{"compound": "amorphous InGaZnO4 (cooled at 270 K/ps)", "system": "O atom (bonded to 2 In and 1 Zn; 2.13 Å from the defect) at an O vacancy (charge +2; the missing O was bonded to 1 In and 3 Zn; nearest metals Zn at 1.9 Å, Zn at 2.1 Å, In at 2.6 Å, Zn at 2.9 Å and Ga at 3.3 Å)", "method": "HSE06 on r2SCAN geometries", "remark": "such values missed their lab check; a learned potential made the glass; includes a lasting rearrangement of the glass", "¹⁷O NMR quadrupolar coupling parameter C_Q [MHz]": 6.14}